- gas-phase dissociation Si(OEt)3 → Si(OEt)2 + OEt: ωB97M-V//ωB97X-D3(BJ) (remark: not checked against measurements; a structure keeps a stray imaginary mode) bond dissociation energy at 0 K 2.59 eV
- amorphous In-Ga-Zn oxide (In:Ga:Zn = 3:2:1), O atom (bonded to 1 In and 2 Ga; 2.70 Å from the defect) at an O vacancy holding one H (charge +1; as H on metal; the missing O was bonded to 2 In and 2 Ga; nearest metals In at 2.0 Å, Ga at 2.3 Å, In at 2.3 Å, Ga at 2.4 Å and In at 2.9 Å): r2SCAN (remark: such values missed their lab check; a learned potential made the glass; the sign means little, as η is near 1) quadrupole coupling C_Q of ¹⁷O 4.75 MHz, field-gradient asymmetry η 0.99
- dissociation of adsorbed SiCl2OCH3 into SiClOCH3* and Cl* on Si-terminated NbSi2(10-12): harmonic transition-state theory on rev-vdW-DF2 (remark: this method missed its lab check on barriers; the surface itself rearranges) log10 of the forward rate constant in s⁻¹ (200 °C) 7.4, log10 of the forward rate constant in s⁻¹ (300 °C) 8.2, log10 of the forward rate constant in s⁻¹ (400 °C) 8.7, log10 of the backward rate constant in s⁻¹ (300 °C, per site at unit coverages) 7.2
- wurtzite AlN with Ca on 33.3% of the cation sites and Ta on 16.7% of the cation sites, stress-free, one quasi-random Al24Ca16Ta8N48 cell, single domain: r2SCAN+rVV10 (remark: this method missed its lab check; uncertain, as one strain is very soft; functionals disagree widely) piezoelectric constant d33 29.4 pm/V
- a-SiO2 (4.1 OH/nm²), reaction O-[C3H9Si]* + HfCp(OMe)3 → O-Hf(C5H5)(OMe)2* + [C3H9Si]OMe (HfCp(OMe)3 = (cyclopentadienyl)trimethoxohafnium) at a full inhibitor layer of (dimethylamino)trimethylsilane (bound by SiMe3(NMe2) + H* → SiC3H9* + C2H7N; 2.8 per nm²), 1.45 nm² cell: rev-vdW-DF2//r2SCAN+rVV10 (remark: not checked against measurements; one patch of a glass that a learned potential made; the slab has a lower form) transition-state energy (relative to the separated reactants) 1.08 eV, activation barrier (from the adsorbed state) 1.66 eV, reaction energy (from the separated reactants to the adsorbed products) 0.02 eV, reaction energy (from the separated reactants to the separated products) 0.06 eV
- Si, Ag substitutional, net spin 2 μB at charge +1 and 1 μB at charge 0: r2SCAN (remark: the spin is unsure; the carrier changes its orbital on the way; such barriers missed their lab check, and real ones can be far lower) Marcus capture barrier (hole capture at charge 0) 0.09 eV
- gas-phase dissociative electron attachment e⁻ + BMe2(CH2tBu) → BMe2⁻ + CH2tBu: B2GP-PLYP-D3(BJ)//ωB97X-D3(BJ) (remark: not checked against measurements) thermochemical threshold energy at 0 K 4.20 eV
- (110)-oriented TiO2/SnO2 superlattice in the rutile structure, 2 and 1 cation planes in turn, stress-free, space group P2/m, the ideal rutile cell's axes a ≤ b: PBEsol (remark: the same calculation in PBEsol on the r2SCAN+rVV10 structure missed its lab check; the rutile cell can't hold a distortion that may lower it) optical permittivity along a 5.60, optical permittivity along b 5.52, optical permittivity along c 6.91
- amorphous In-Ga-Zn-O (In:Ga:Zn = 3:1:2), H atom (neighbours Ga at 1.67 Å (which has 3 O), In at 2.09 Å (4 O), In at 2.43 Å (5 O); nearest O at 2.52 and 2.60 Å) at an O vacancy holding one H (charge 0; as H on metal; the missing O was bonded to 3 In and 1 Ga; nearest metals In at 2.0 Å, Ga at 2.1 Å, In at 2.2 Å, In at 2.3 Å and Zn at 3.2 Å): r2SCAN (remark: not checked against measurements; a learned potential made the glass; it may ionize in a larger cell; this form is never the stable one in HSE06) isotropic ¹H hyperfine coupling 103 MHz, principal ¹H hyperfine value (smallest in size) 97.0 MHz, principal ¹H hyperfine value (middle in size) 99.0 MHz, principal ¹H hyperfine value (largest in size) 112 MHz
- InGaZnO4 in the amorphous state, Zn atom (bonded to 4 O; 3.31 Å from the defect) at an O vacancy holding one H (charge +1; as H on metal; the missing O was bonded to 1 In and 2 Ga; nearest metals Ga at 1.9 Å, Ga at 2.1 Å, In at 2.3 Å, Zn at 2.8 Å and Zn at 3.1 Å): LAK on r2SCAN geometries (remark: such values missed their lab check; a learned potential made the glass; includes a lasting rearrangement of the glass) quadrupole coupling C_Q of ⁶⁷Zn 25.6 MHz
- P21/c HfO2 with 12.5% of the cations replaced by Al and 12.5% by Ta, stress-free, one quasi-random Hf24Al4Ta4O64 cell: PBEsol mean static permittivity (at fixed strain) 19.4, lowest principal static permittivity (at fixed strain) 16.1, middle principal static permittivity (at fixed strain) 20.1, highest principal static permittivity (at fixed strain) 21.8
- one Re atom on free-standing pristine monolayer 1T-TiS2, where it lands, in a periodic sheet of 48 atoms: r2SCAN+rVV10 work function (on the atom's side) 5.38 eV
- beta-Ga2O3 [C2/m], Be on Ga's site next to interstitial H, charge 0, at a 4-fold site of Ga, Cs symmetry, local vibrational mode: the 2nd highest of 3, a bend or wag of H across its bond to O: PBEsol at r2SCAN's lattice harmonic wavenumber 932 cm-1
- Al(N(CH3)2)I(ads) on Al3Ti(110) (Al-terminated): rev-vdW-DF2 net Bader charge on the adsorbate -0.68 e, work function change on adsorption (one adsorbate per 1.4 nm²) -0.17 eV, highest harmonic wavenumber of the adsorbate 2983 cm-1
- short-circuited Pt(001)/PbTiO3(001)/Pt(001) capacitor with a tetragonal P4mm film, 17 cation planes thick, ending in PbO, fcc Pt strained to fit the film, abrupt single-domain model, with Sr in place of all the outermost cations at its top interface, at the bottom electrode: PBEsol on r2SCAN+rVV10 geometries (remark: the same calculation in r2SCAN+rVV10 missed its lab check; carriers spilled into the film in r2SCAN+rVV10, so barriers and fields reflect a pinned band edge, not the interface; includes any change in the interface's bonding) change in the electron barrier on polarization switching (pointing away from the electrode minus toward it) 0.23 eV
- amorphous Ga-Zn oxide (Ga:Zn = 5:1), Ga atom (bonded to 4 O; 3.60 Å from the defect) at an O vacancy (charge +2; the missing O was bonded to 2 Ga and 1 Zn; nearest metals Ga at 2.0 Å, Zn at 2.4 Å, Ga at 2.9 Å, Ga at 3.0 Å and Ga at 3.1 Å): HSE06 on r2SCAN geometries (remark: such values missed their lab check; a learned potential made the glass; includes a lasting rearrangement of the glass) quadrupole coupling C_Q of ⁷¹Ga 16.8 MHz
- added Ir atom in a-TaN, relaxed from the largest voids, mean over sites: RPBE on r2SCAN geometries (remark: the same calculation in r2SCAN missed its lab check; a learned potential made the glass; other atoms move most in some hops; the glass settled further at some sites; single hops understate the barrier to diffusion) barrier of the easiest single hop 1.63 eV, solution energy at the easiest hop's saddle (against bulk Ir) 2.40 eV
- O vacancy in the vicinity of the a-In3GaZn2O8/a-HfO2 interface, 1.1 Å into the amorphous HfO2 from interface 1, at a site bonded to 2 Hf + 1 Zn: HSE06 (remark: one site in one model; one charge is only metastable; a lower structure may be missing; this method missed its lab check; includes rebonding) mass-weighted displacement ΔQ between the charge states (+2/0) 20.3 amu^½ Å
- adsorbate-free Ir(111), F atom (bonded to Ir of the surface) of reacted SF4 (split into F3S (on Ir) and F (on Ir)), coverage 0.98 per nm²: r2SCAN ΔSCF on r2SCAN+rVV10 geometries (remark: its lab check passed, but had no case like this; other products may be lower) core-level F 1s binding energy (from the Fermi level, calibrated to one measured line) 681.68 eV
- OH-terminated m-HfO2(-111) (terminal OH: 2.3 nm⁻², bridging OH: 2.3 nm⁻²), F atom (bonded to S, and to Hf of the surface) of intact adsorbed SF6, coverage 0.76 per nm²: HSE06 ΔSCF on r2SCAN+rVV10 geometries (remark: not checked against measurements; less sure, as electrons probably drifted into a level that the hole pulls down) core-level F 1s binding-energy shift (relative to F bonded to S in gaseous SF6) -1.01 eV
- clean platinum (111) surface, reaction MoO2Cl2 → MoO2Cl* + Cl* at a full inhibitor layer of trimethoxy(propyl)silane (bound by Si(nPr)(OMe)3 → SiC6H15O3* + ½ H2; 1.8 per nm²), 1.67 nm² cell: optB88-vdW//r2SCAN+rVV10 (remark: not checked against measurements; from a constrained structure, not a true saddle; the top may be a constrained point on the way into the layer) transition-state energy (relative to the separated reactants) -0.42 eV, shift of the transition-state energy by the inhibitor (inhibited less uninhibited surface, each at its best site) 0.68 eV
- O⁻ formation from gaseous ScOF by electron-induced ion-pair dissociation, leaving ScF⁺: PBE0-D3(BJ)//ωB97X-D3(BJ) (remark: not checked against measurements) thermochemical threshold energy at 0 K 11.69 eV
- the reaction Ti(N(CH3)2)3(Cp)* → Ti(cyclo[CCHCHCHCH])(N(CH3)2)3* + H* on Si-terminated C54-TiSi2(111): r2SCAN+rVV10//rev-vdW-DF2 (remark: this method puts whole depositions too far uphill; the surface itself rearranges) reaction energy (each species adsorbed separately) 0.04 eV
- isolated neutral N–P atom pair, lowest electronic state found: scalar-relativistic r2SCAN highest occupied orbital energy (0.35 Å apart) -4.62 eV, highest occupied orbital energy (0.4 Å apart) -4.43 eV, highest occupied orbital energy (0.45 Å apart) -4.26 eV, highest occupied orbital energy (0.5 Å apart) -4.10 eV, highest occupied orbital energy (0.6 Å apart) -3.84 eV, highest occupied orbital energy (0.7 Å apart) -3.64 eV